First-principles data

Sr2DyNbO6 (P21/c)
functional: DFT-r2SCAN
elastic constant (C11): 242 GPa
elastic constant (C12): 117 GPa
elastic constant (C13): 92.6 GPa
elastic constant (C22): 247 GPa
elastic constant (C23): 83.8 GPa
elastic constant (C33): 270 GPa

tetragonal Ge3O4 (P4_2/mbc, no. 135)
functional: DFT-r2SCAN
elastic constant (C11): 101 GPa
elastic constant (C12): 90.8 GPa
elastic constant (C13): 46.5 GPa
elastic constant (C33): 244 GPa
elastic constant (C44): 37.8 GPa
elastic constant (C66): 63.9 GPa

monoclinic O6PtSnSr2 (P2_1/c, no. 14)
functional: DFT-r2SCAN
elastic constant (C44): 75.2 GPa
elastic constant (C55): 68.8 GPa
elastic constant (C66): 79.3 GPa
elastic constant (C15): -6.3 GPa
elastic constant (C25): -6.4 GPa
elastic constant (C35): 12.0 GPa

tetragonal ordered CaTe0.2Se0.8 (I4/m, no. 87)
functional: r2SCAN+rVV10
elastic constant (C16): 10.1 GPa

monoclinic Hf5N2 (C2/c, no. 15)
functional: DFT-r2SCAN
elastic constant (C46): 1.0 GPa

RhPd2Ga8 (C2/m)
functional: DFT-r2SCAN
elastic constant (C11): 151 GPa
elastic constant (C12): 78.2 GPa
elastic constant (C13): 66.8 GPa
elastic constant (C22): 142 GPa
elastic constant (C23): 86.6 GPa
elastic constant (C33): 173 GPa

K(H3PO4)(H2PO4) (P21/c)
functional: DFT-r2SCAN
elastic constant (C11): 31.4 GPa
elastic constant (C12): 10.6 GPa
elastic constant (C13): 14.6 GPa
elastic constant (C22): 25.7 GPa
elastic constant (C23): 11.6 GPa
elastic constant (C33): 38.8 GPa

rhombohedral B15BaK7Lu2O30 (R32, no. 155)
functional: DFT-r2SCAN
elastic constant (C11): 77.7 GPa
elastic constant (C12): 46.8 GPa
elastic constant (C13): 47.3 GPa
elastic constant (C33): 93.1 GPa
elastic constant (C44): 35.8 GPa
elastic constant (C14): 20.1 GPa

orthorhombic Se3Sn2 (Pnma, no. 62)
functional: r2SCAN+rVV10
remark: elastically unstable
elastic constant (C11): 19.4 GPa
elastic constant (C12): 13.8 GPa
elastic constant (C13): 18.0 GPa
elastic constant (C22): 75.5 GPa
elastic constant (C23): 23.2 GPa
elastic constant (C33): 29.8 GPa

tetragonal ordered Mg0.75Zn0.25Al3 (P4/mmm, no. 123)
functional: DFT-r2SCAN
elastic constant (C11): 120 GPa
elastic constant (C12): 58.2 GPa
elastic constant (C13): 54.9 GPa
elastic constant (C33): 124 GPa
elastic constant (C44): 43.0 GPa
elastic constant (C66): 44.5 GPa

orthorhombic Ca3Ga2 (Immm, no. 71)
functional: DFT-r2SCAN
elastic constant (C44): 14.5 GPa
elastic constant (C55): 38.1 GPa
elastic constant (C66): 23.8 GPa

TiSnO3 (P21/m)
functional: r2SCAN+rVV10
elastic constant (C44): 46.9 GPa
elastic constant (C55): 18.7 GPa
elastic constant (C66): 36.6 GPa
elastic constant (C15): -4.7 GPa
elastic constant (C25): -21.0 GPa
elastic constant (C35): 2.1 GPa

monoclinic In5Mn2Ti4 (P2/m, no. 10)
functional: DFT-r2SCAN
elastic constant (C11): 150 GPa
elastic constant (C12): 48.2 GPa
elastic constant (C13): 41.3 GPa
elastic constant (C22): 160 GPa
elastic constant (C23): 46.7 GPa
elastic constant (C33): 165 GPa

orthorhombic Ag2CaMg10 (Fmmm, no. 69)
functional: DFT-r2SCAN
elastic constant (C11): 82.5 GPa
elastic constant (C12): 23.1 GPa
elastic constant (C13): 24.9 GPa
elastic constant (C22): 65.0 GPa
elastic constant (C23): 38.8 GPa
elastic constant (C33): 67.9 GPa

triclinic C16H14CoN4O2S2 (P-1, no. 2)
functional: r2SCAN+rVV10
elastic constant (C11): 42.5 GPa
elastic constant (C12): 13.8 GPa
elastic constant (C13): 10.3 GPa
elastic constant (C22): 22.9 GPa
elastic constant (C23): 11.1 GPa
elastic constant (C33): 13.7 GPa

monoclinic CrMnS4V (Cm, no. 8)
functional: DFT-r2SCAN
elastic constant (C46): 2.8 GPa

triclinic C9H6O2 (P-1, no. 2)
functional: r2SCAN+rVV10
elastic constant (C11): 16.7 GPa
elastic constant (C12): 6.7 GPa
elastic constant (C13): 7.6 GPa
elastic constant (C22): 20.9 GPa
elastic constant (C23): 17.1 GPa
elastic constant (C33): 39.5 GPa

monoclinic Ni5Si (C2/m, no. 12)
functional: DFT-r2SCAN
elastic constant (C11): 343 GPa
elastic constant (C12): 198 GPa
elastic constant (C13): 140 GPa
elastic constant (C22): 302 GPa
elastic constant (C23): 186 GPa
elastic constant (C33): 368 GPa

CrNi12Si3 (P4/mmm)
functional: DFT-r2SCAN
elastic constant (C11): 324 GPa
elastic constant (C12): 182 GPa
elastic constant (C13): 183 GPa
elastic constant (C33): 322 GPa
elastic constant (C44): 147 GPa
elastic constant (C66): 145 GPa

monoclinic BaBi4In3 (C2/m, no. 12)
functional: r2SCAN+rVV10
elastic constant (C44): 9.2 GPa
elastic constant (C55): 12.7 GPa
elastic constant (C66): 5.6 GPa
elastic constant (C15): 1.4 GPa
elastic constant (C25): 1.6 GPa
elastic constant (C35): 0.3 GPa

Y2CrMnSi2C (Cm)
functional: DFT-r2SCAN
elastic constant (C46): 8.5 GPa

monoclinic AlGaSe3 (Cc, no. 9)
functional: r2SCAN+rVV10
elastic constant (C46): -9.3 GPa

orthorhombic ordered Mg0.5Hg0.5Se (Pmn2_1, no. 31)
functional: r2SCAN+rVV10
elastic constant (C44): 11.4 GPa
elastic constant (C55): 12.9 GPa
elastic constant (C66): 13.7 GPa

BaIn(BF4)F2 (P1)
functional: DFT-r2SCAN
elastic constant (C11): 52.7 GPa
elastic constant (C12): 25.2 GPa
elastic constant (C13): 17.9 GPa
elastic constant (C22): 45.8 GPa
elastic constant (C23): 19.9 GPa
elastic constant (C33): 21.5 GPa